When the gas-phase dissociation SiFClI2⁻ → SiFClI + I⁻ is calculated with ωB97M-V//ωB97X-D3(BJ) (remark: not checked against measurements), the ΔE_diss(0 K) is 1.59 eV.